Simulation summary

Task: estimate the PET-MAD-S 1.6 (machine-learned potential) result for K2BiCPO7 in #11 (+4.5% uniaxial strain along [100]).
Answer: ΔE vs. the undeformed cell 3.768 meV per atom and uniaxial tensile stress (negative in compression) 1.636 GPa